| Compound | Space group | Case | Functional | Remark | Result |
|---|---|---|---|---|---|
| C | Fd-3m | Cr on C's site, charge 0, spin 1, about Td symmetry, nucleus: Cr with 12 C at 1.78 to 2.57 Å, part of the defect and with the most spin | PBEsol on HSE06 geometries | - | site spin magnetisation (Voronoi-cell integration) 1.803 electrons |
| clean m-ZrO₂(1̄11) | - | S atom (bonded to 2 H, and to Zr of the surface; donating an H bond to O) of intact adsorbed H2S, areal coverage of 0.75 per square nanometer | PBEsol ΔSCF on r²SCAN+rVV10 geometries | its lab check passed, but had no case like this; at best metastable, as a reacted form is lower | S 2p3/2 BE (vs. E_vac of the adsorbate-free surface, one-point calibration to experiment) 168.72 eV |
| β-Si3N4(0001) with 6.0 NH2 and 6.0 NH per nm² | - | band of the rock of NH2 bonded to Si (the lower in wavenumber of 2 such; one mode per cell) at the reacting site after the step Ru(chd)(CO)3 → Ru(chd)(CO)2* + CO (chd = 1,3-cyclohexadiene), 1.5 nm² cell | DFT-PBEsol | not checked against measurements; the product may have lower forms | IR band intensity per simulation cell (electric field along the surface normal) 7.3 km/mol |
| clean Mo(110) surface | - | gain peak (mostly the antisymmetric C-H stretch of CH3 bonded to C; the higher in wavenumber of 2 such) in the infrared difference spectrum (after less before, reacting groups only, field normal to the surface, 20 cm-1 line width) of the step Ru(dmbd)(CO)3 → Ru(dmbd)(CO)2* + CO* (dmbd = 2,3-dimethylbutadiene), A_cell = 1.1 nm² | r²SCAN+rVV10 | not checked against measurements; the product may have lower forms | IR band strength gained per cell, quoted for a single line with the same peak height 2.4 km/mol |
| Ru | Fm-3m | under a constant hydrostatic pressure of 4 GPa, in shear on (111) along [11-2], other stresses relaxed, stress and strain counted from the hydrostatic state | DFT (r2SCAN) | not checked against measurements; approximate; only a few wavevectors were tested | critical true stress σ_c (phonon instability occurs first) 15.1 GPa; critical engineering shear strain γ_c for the first lattice instability 9.8 % |
| bare Ir(111) | - | band of the rock of CH2 bonded to C and Ir (mixed with the rock of CH3 bonded to C; one mode per cell) at the reacting site before the step Et* + H* → C2H6 (earlier: C2H6 dissociates at a bond to H), 1.0 nm² cell | DFT-PBEsol | such values missed their lab check in r2SCAN+rVV10 | harmonic vibrational frequency 633 cm-1 |
| WS₂ (N = 6) in the AbA–CaC–BcB–CaC–AbA–BcB stacking order | - | site letters run upward through the stack, cations lowercase and anions uppercase | DFT (LDA) | not checked against measurements | VBM energy with the top-side vacuum level set to zero -5.392 eV; CBM energy referenced to the top-surface vacuum level -4.495 eV |
| the aqueous cleavage of the Si-O bond of Si(OSiH3)3-OH (a cluster model of SiO2) by HO2⁻ (keeping its O-O bond) | - | 3 further explicit waters, etchant at 1 mol/L, associative path | ωB97M-V/SMD//B3LYP-D4 | this method missed its lab check | log₁₀(k_TST/s⁻¹) per bond (25 °C, [etchant] = 1 M) 0.7; decimal logarithm of the second-order Eyring rate coefficient per bond in dm³ mol⁻¹ s⁻¹ at 25 °C and infinite dilution 3.8 |